Simulation summary

Task: estimate the DFT (LDA) result for W3Ru [Immm] (at the lattice parameters of V3Ru).
Answer: N(E) within ~0.2 eV of E_F 0.718 states/eV per atom and mean magnitude of the group velocity on the Fermi surface 5.241 10⁵ m/s

Task: estimate the hybrid DFT (HSE06) result for LaAg2Al2 [I4/mmm] (+1.5% (110) biaxial strain).
Answer: N(E) within ~0.2 eV of E_F 0.470 states/eV per atom, strain-induced change in total energy 3.489 meV per atom and avg. in-plane stress (+ = tension) 1.614 GPa

Q: What does hybrid DFT (HSE06) give for WNb2Si2 [P4/mbm]?
A: The N(E) within ~0.2 eV of E_F is 0.422 states/eV per atom.

Task: estimate the DFT (r2SCAN) result for LaRhIn5 [P4/mmm].
Answer: N(E) within ~0.2 eV of E_F 0.323 states/eV per atom

Task: estimate the r2SCAN-L result for Zr2PdAl3 [R-3m] (under uniaxial strain of +3% in the [1-100] direction).
Answer: N(E) within ~0.2 eV of E_F 0.963 states/eV per atom, strain-induced change in total energy 9.222 meV per atom and uniaxial stress (tension positive) 5.767 GPa

Q: What does AM05 give for PbSi3C3Sn [Pm]?
A: The N(E) within ~0.2 eV of E_F is 0.275 states/eV per atom.

Task: estimate the MS-B86bl result for Sc2GeS [R-3m].
Answer: N(E) within ~0.2 eV of E_F 0.257 states/eV per atom and mean magnitude of the group velocity on the Fermi surface 4.895 10⁵ m/s

Q: What does HSE03+SOC give for Ba4PN [P2/m]?
A: The N(E) within ~0.2 eV of E_F is 0.474 states/eV per atom.

Q: What does r2SCAN+SOC give for IrPd3Cu4 [P4/mmm] (at the lattice parameters of IrPd3Zn4)?
A: The N(E) within ~0.2 eV of E_F is 1.060 states/eV per atom.

Task: estimate the r2SCAN+rVV10 result for FeNi2Cu [P4/mmm] (on the lattice of FePd2Cu).
Answer: N(E) within ~0.2 eV of E_F 0.631 states/eV per atom, mean magnitude of the group velocity on the Fermi surface 4.343 10⁵ m/s, degree of spin polarisation around E_F -47.79 % and maximum site-projected spin moment 3.284 Bohr magnetons

Q: What does r2SCAN-L give for Ti4RuCu3 [P4mm]?
A: The N(E) within ~0.2 eV of E_F is 0.867 states/eV per atom.

Task: estimate the LDA+SOC result for MoPd3 [R-3m].
Answer: N(E) within ~0.2 eV of E_F 1.031 states/eV per atom

Task: estimate the HSE12s+SOC result for HfPdCuGe2 [I-4m2].
Answer: N(E) within ~0.2 eV of E_F 0.199 states/eV per atom

Task: estimate the SCAN+rVV10 result for VSn2Se4Te2 [C2/m] (remark: not the ground state).
Answer: N(E) within ~0.2 eV of E_F 0.527 states/eV per atom, degree of spin polarisation around E_F 28.58 % and maximum site-projected spin moment 2.046 Bohr magnetons

Task: estimate the LAK result for InGaPSb [P3m1] (-2% biaxial strain in the (0001) plane).
Answer: N(E) within ~0.2 eV of E_F 0.113 states/eV per atom

Task: estimate the SCAN result for C11b Cr2Al.
Answer: N(E) within ~0.2 eV of E_F 0.721 states/eV per atom and mean magnitude of the group velocity on the Fermi surface 3.266 10⁵ m/s